With r2SCAN, we obtain for hexagonal Ag$_3$Cu$_2$In in #187 a formation energy of 0.1 eV atom⁻¹.

Calculations on tetragonal Gd$_2$ScInO in #123 with BEEF-vdW (remark: not the ground state) yield a formation energy of -1.4 eV atom⁻¹.

In experiments on NiSi2 (CaF2 type, Fm-3m), the formation enthalpy is -20.7 kcal/mol. Calculations on orthorhombic NiSi$_2$ in #64 with vdW-DF2 yield a formation energy of 0.0 eV atom⁻¹.

Calculations on trigonal ZnLaNi$_2$As$_2$ in #164 with r²SCAN+rVV10 yield a formation energy of -0.8 eV atom⁻¹.